MgIn3 (P4/mmm), started as P4/mmm; SevenNet-l3i5 (machine-learned potential); cell volume per atom: 25.6 Å^3/atom
CsAg₂Cl₃ (Cmcm); rev-vdW-DF2; cell volume per atom: 30.1 Å^3/atom
ordered Sn₁.₅Ge₀.₅C (I-4m2); PET-OMAD-S (machine-learned potential); cell volume per atom: 19.5 Å^3/atom
ordered ZnS₀.₆Se₀.₂Te₀.₂ (Imm2), -1% biaxial strain in the (001) plane; r²SCAN; cell volume per atom: 21.6 Å^3/atom
ordered Cd₀.₅Mg₀.₅S₀.₅Se₀.₅ (P3m1); GGA-PBE; cell volume per atom: 26.4 Å^3/atom
Co₂Pt₃Si₁₀ (I4/mmm); MACE-MPA-0 (machine-learned potential); cell volume per atom: 15.0 Å^3/atom
SnGe (P3m1); LDA; cell volume per atom: 27.8 Å^3/atom
MoSeTe (P-6m2), +2.4% biaxial strain in the (0001) plane; rev-vdW-DF2; cell volume per atom: 23.6 Å^3/atom